At the SOGGA level, CeY3Rh4P4 (cerium yttrium rhodium phosphide) (space group C2, No. 5) shows a N(E) within ~0.4 eV of EF of 0.967 states/eV per atom.